Relaxed structures from a DFT study of these cases:
- bulk wurtzite AlN; stress-free
- bulk rutile IrO2; stress-free
- a shorted capacitor of wurtzite AlN (0001) between O-ended IrO2(101) electrodes; 8 cation planes thick, rutile IrO2 strained to fit the film, single domain

They can include metastable forms, forms that only their symmetry keeps from distorting, and reference structures, such as a clean host or a free molecule. Many lattices were held, and may come from another functional. Learned potentials proposed many of the starting structures, and made any amorphous part.

A periodic stack of film and electrode (48 Al, 16 Ir, 47 N and 32 O atoms), relaxed in r2SCAN+rVV10 with its third lattice vector free:
143
Lattice="0 5.3705 0 -9.302 0 0 -1.4888 2.0196 30.1557" pbc="T T T"
Al -7.787 2.641 0.032
Al -4.672 2.57 0.08
Al -3.227 5.347 0.063
N -1.62 2.733 1.729
N -9.366 5.419 1.733
N -4.692 2.646 1.917
N -7.784 2.672 1.898
N -6.266 5.304 1.853
N -3.18 5.336 1.913
Al -9.372 3.622 2.339
Al -7.83 0.866 2.414
Al -1.596 0.932 2.35
Al -4.729 0.845 2.487
Al -6.255 3.548 2.497
Al -3.125 3.555 2.474
N -7.811 0.876 4.317
N -1.607 0.902 4.283
N -9.366 3.584 4.276
N -4.72 0.876 4.362
N -6.252 3.566 4.367
N -3.151 3.563 4.353
Al -7.827 2.674 4.893
Al -4.703 2.67 4.938
Al -1.591 2.677 4.906
Al -9.37 5.363 4.889
Al -6.273 5.358 4.939
Al -3.144 5.366 4.907
N -7.817 2.675 6.798
N -4.708 2.675 6.825
N -1.602 2.675 6.807
N -9.364 5.361 6.794
N -6.266 5.362 6.826
N -3.153 5.363 6.809
Al -7.818 0.888 7.395
Al -4.709 0.883 7.399
Al -1.603 0.886 7.396
Al -9.358 3.575 7.393
Al -6.265 3.567 7.396
Al -3.154 3.571 7.395
N -7.813 0.887 9.292
N -4.711 0.884 9.295
N -1.603 0.882 9.294
N -9.354 3.574 9.29
N -6.261 3.569 9.294
N -3.158 3.567 9.294
Al -7.808 2.675 9.883
Al -4.713 2.673 9.883
Al -1.602 2.676 9.871
Al -9.354 5.359 9.888
Al -6.263 5.359 9.879
Al -3.16 5.36 9.871
N -7.804 2.675 11.778
N -4.72 2.673 11.789
N -1.599 2.676 11.761
N -9.35 5.358 11.791
N -6.267 5.361 11.776
N -3.167 5.361 11.761
Al -1.615 0.883 12.337
Al -3.152 3.568 12.336
Al -7.8 0.897 12.38
Al -4.718 0.874 12.365
Al -9.351 3.559 12.369
Al -6.27 3.583 12.379
N -3.145 3.558 14.215
N -1.624 6.243 14.215
N -9.343 3.55 14.269
N -6.272 3.603 14.289
N -4.729 6.236 14.266
N -7.799 6.287 14.289
Al -1.611 2.649 14.823
Al -4.702 2.679 14.788
Al -3.159 5.335 14.822
Al -9.369 5.364 14.79
Al -7.79 2.696 14.916
Al -6.281 5.382 14.916
N -4.692 2.667 16.626
N -9.381 5.354 16.628
N -1.593 2.618 16.709
N -3.177 5.303 16.708
N -7.756 2.734 16.914
N -6.317 5.42 16.915
Al -3.145 3.505 17.331
Al -9.419 3.612 17.272
Al -1.626 6.19 17.333
Al -4.653 6.296 17.272
Al -6.097 3.597 17.402
Al -7.976 6.283 17.404
O -9.628 3.899 19.011
O -5.216 3.865 19.006
O -8.854 6.554 19.008
O -4.445 6.581 19.012
Ir -3.529 2.88 19.684
Ir -1.239 5.568 19.685
Ir -8.174 2.878 19.885
Ir -5.904 5.558 19.879
O -2.011 1.852 20.448
O -2.751 4.536 20.439
O -6.69 1.85 20.641
O -7.388 4.538 20.646
O -4.369 3.027 21.746
O -8.97 3.065 21.688
O -5.109 5.734 21.685
O -9.688 5.723 21.757
Ir -1.208 2.03 22.337
Ir -3.552 4.714 22.327
Ir -5.883 2.071 22.433
Ir -8.184 4.765 22.452
O -2.007 3.737 23.05
O -2.752 6.415 23.044
O -6.682 3.721 23.181
O -7.38 6.41 23.201
O -9.715 2.228 24.202
O -5.095 2.216 24.245
O -4.345 4.902 24.185
O -8.954 4.917 24.281
Ir -1.232 3.906 24.896
Ir -3.533 6.588 24.886
Ir -5.864 3.902 24.986
Ir -8.192 6.632 25.024
O -2.83 2.954 25.538
O -1.95 5.641 25.538
O -6.644 5.615 25.707
O -7.356 2.924 25.776
O -4.296 6.732 26.732
O -9.875 4.026 26.79
O -5.142 3.936 26.867
O -8.946 6.787 26.883
Ir -3.482 3.057 27.467
Ir -10.583 5.748 27.463
Ir -5.836 5.754 27.489
Ir -8.249 3.22 27.594
O -1.914 2.095 27.987
O -2.927 4.846 27.993
N -7.364 4.87 28.249
N -9.168 2.966 29.522
N -3.364 2.98 29.625
N -7.678 5.452 29.571
N -10.659 5.655 29.621
O -4.826 5.655 29.616
Al -1.567 2.123 29.845
O -6.227 2.844 29.829
Al -3.048 4.79 29.862
Al -7.78 7.317 30.118
